Simulation summary

At the HSE level, ordered CsBr2.25Cl0.75 (Pm) shows a computed least direct gap of 3.46 eV.
Experiment gives ZnTiO3 (R-3) a formation enthalpy of -309.1 kcal/mol (298 K). According to r²SCAN, LiNbO3-type zinc metatitanate has a formation energy of -2.6 eV/atom.
At the HSE level, antifluorite sodium selenide shows a computed least direct gap of 3.00 eV.
According to r²SCAN, BeCu2Pt2Si (P4/mmm) has a density of 12.31 g/cm³, an energy above competing phases of 247 meV/atom, a cohesive energy of 4.85 eV/atom and a states at Fermi level of 0.31 per eV per atom.
According to G₀W₀@r²SCAN, Al2BeS4 (I-4) has a least direct gap by G0W0 from r2SCAN of 4.82 eV and an excess of the least direct gap over the band gap by G0W0 from r2SCAN of 0.03 eV.
At the r²SCAN level, TaNd3O7 (C222_1) shows a formation energy of -3.6 eV/atom.
At the r²SCAN level, Re2W3B4C3 (P3m1) shows a reflectance at 58.4 nm by TDDFT of 44.4 %, a reflectance at 30.4 nm by TDDFT of 0.62 % and a depth of absorption at 30.4 nm by TDDFT of 24.4 nm.
At the r²SCAN level, CuInGeO4 (R3m) shows a volume of 13 Å³/atom.
At the r²SCAN level, AlCs2H5 (P4/mmm) shows a formation energy of -0.3 eV/atom.
According to r²SCAN+rVV10, ordered BaGa0.5Al0.5Ge (P-6m2) has a magnetic moment of 0.0 μB/atom.
At the GGA-PBEsol level, MgAuAl2 (Cmcm) (wavelength: 250, thickness: 10) shows a yellowness b* of -3, a chroma C* of 3, a share of sunlight that a flat surface absorbs of 32 %, a transmittance of daylight through a film 10 nm thick of 13 %, a width of the hyperbolic range of photon energy of 0.00 eV and a contrast of the reflectance between polarisations at 250 nm of 2 points.
According to r²SCAN+rVV10, Pb2OS (P2_1/m) has a volume of 23 Å³/atom.
According to r²SCAN+rVV10 with independent particles and r²SCAN+rVV10's gap, AuNa2As (Cmcm) has an electronic permittivity by independent particles of 14.55 and a spread of the onset of absorption between polarisations of 0.59 eV.
According to GGA-PBEsol, Ga3SrGe (I4mm) (wavelength: 800, thickness: 10) has a chroma C* of 3, a share of sunlight that a flat surface absorbs of 34 %, a transmittance of daylight through a film 10 nm thick of 14 %, a width of the hyperbolic range of photon energy of 0.00 eV and a contrast of the reflectance between polarisations at 800 nm of 15 points.
At the r²SCAN+rVV10 level, SiOI2 (C2) shows a volume of 33 Å³/atom.
At the GGA-PBEsol level, Zn2Sr (P6/mmm) (wavelength: 633, thickness: 10) shows a chroma C* of 9, a share of sunlight that a flat surface absorbs of 28 %, a transmittance of daylight through a film 10 nm thick of 50 %, a width of the hyperbolic range of photon energy of 0.00 eV and a contrast of the reflectance between polarisations at 633 nm of 43 points.